- ZnGa2GeN4 (space group I-42m), (110) slab: band alignment in G0W0 (on r²SCAN's bands) EA (G0W0, most stable surface) 3.90 eV
- Ag16GaAl15Se8S24 (space group P1), (1-32) slab: r2SCAN meta-GGA γ_surf 0.5 J/m²
- Hf8Nb24C31O (space group Pm-3m), spin-paired calculation: r2SCAN meta-GGA calculated density 9.09 g/cm3, cohesive energy 7.74 eV per atom, density of states at the Fermi level 0.36 per eV per atom
- YAsO3 (space group P21/m): G0W0 with the Bethe-Salpeter equation (from r²SCAN) lowest zero-momentum exciton energy E_X (G0W0/BSE) 4.19 eV, calculated excitonic binding energy entering the optical bandgap 0.38 eV